Calculated properties

We ran PBE on tetragonal NaHg2SI [P4/mmm, No. 123] (remark: doubtful: the cell and its end members may not have kept one structure) and found that its Na3SI–Hg3SI mixing energy (Pm-3m endmembers as reference) is -63.41 meV atom⁻¹.